DFT results

| Formula | Symmetry | Method | Result |
|---|---|---|---|
| La7BiSb2N2 | I4/mmm | r2SCAN+rVV10 | electrons per atom (filled shells, N 2p) 3.8; band centre from the Fermi level (filled shells, N 2p) -3.39 eV |
| BaTh2S5 | P21/c | r2SCAN+rVV10 | electrons per atom (filled shells, Ba 5p) 6.0; band centre from the valence band top (filled shells, Ba 5p) -12.17 eV; electrons per atom (filled shells, Th 6d) 2.2; electrons per atom (filled shells, Th 5f) 0.6; band centre from the valence band top (filled shells, Th 5f) -1.59 eV; electrons per atom (filled shells, S 3p) 4.7 |
| Ga2TeSeS | Cc | r2SCAN+rVV10 | electrons per atom (filled shells, Ga 4s) 1.1; band centre from the valence band top (filled shells, Ga 4s) -8.05 eV; electrons per atom (filled shells, Ga 4p) 1.7; electrons per atom (filled shells, Te 5s) 1.7; band centre from the valence band top (filled shells, Te 5s) -10.96 eV; electrons per atom (filled shells, Te 5p) 4.3 |
| Au2RhIn | I-4m2 | r2SCAN | electrons per atom (filled shells, In 5p) 2.2; band centre from the Fermi level (filled shells, In 5p) -4.22 eV |
| YMn6AlGe5 | P-6m2 | r2SCAN | electrons per atom (filled shells, Ge 4s) 1.4; band centre from the Fermi level (filled shells, Ge 4s) -8.86 eV; electrons per atom (filled shells, Ge 4p) 3.0; band centre from the Fermi level (filled shells, Ge 4p) -3.38 eV |
| SrGaSi | P63/mmc | r2SCAN | electrons per atom (filled shells, Ga 4s) 1.1; band centre from the Fermi level (filled shells, Ga 4s) -7.71 eV; electrons per atom (filled shells, Ga 4p) 2.7; band centre from the Fermi level (filled shells, Ga 4p) -3.30 eV; electrons per atom (filled shells, Si 3p) 3.3; band centre from the Fermi level (filled shells, Si 3p) -3.21 eV |
| Ni5GeSb | P4/mmm | r2SCAN | electrons per atom (filled shells, Sb 5s) 1.6; band centre from the Fermi level (filled shells, Sb 5s) -10.67 eV; electrons per atom (filled shells, Sb 5p) 3.6; band centre from the Fermi level (filled shells, Sb 5p) -4.49 eV |
| C8H14N2O7 | P-1 | r2SCAN+rVV10 | electrons per atom (filled shells, C 2p) 2.5; band centre from the valence band top (filled shells, C 2p) -5.31 eV; electrons per atom (filled shells, H 1s) 0.5; band centre from the valence band top (filled shells, H 1s) -6.31 eV; electrons per atom (filled shells, O 2p) 4.8; band centre from the valence band top (filled shells, O 2p) -3.63 eV |
| LaNi3Al9 | R32 | r2SCAN | electrons per atom (filled shells, Al 3p) 2.2; band centre from the Fermi level (filled shells, Al 3p) -3.47 eV |
| Sr2AuIn7 | P-4m2 | r2SCAN | electrons per atom (filled shells, Au 5d) 9.7; band centre from the Fermi level (filled shells, Au 5d) -4.51 eV; electrons per atom (filled shells, In 5s) 1.1; band centre from the Fermi level (filled shells, In 5s) -5.89 eV; electrons per atom (filled shells, In 5p) 2.3; band centre from the Fermi level (filled shells, In 5p) -2.96 eV |
| Rh5AuGa4 | P4/mmm | r2SCAN | electrons per atom (filled shells, Rh 4d) 8.4; band centre from the Fermi level (filled shells, Rh 4d) -2.73 eV; electrons per atom (filled shells, Au 5d) 9.7; band centre from the Fermi level (filled shells, Au 5d) -4.00 eV; electrons per atom (filled shells, Ga 4s) 1.0; band centre from the Fermi level (filled shells, Ga 4s) -7.95 eV |
| CuGaCr4S8 | F-43m | r2SCAN | electrons per atom (filled shells, Cu 3d) 9.7; band centre from the valence band top (filled shells, Cu 3d) -1.56 eV; electrons per atom (filled shells, Ga 4s) 1.0; band centre from the valence band top (filled shells, Ga 4s) -8.55 eV; electrons per atom (filled shells, Ga 4p) 1.6; electrons per atom (filled shells, Cr 3d) 4.7 |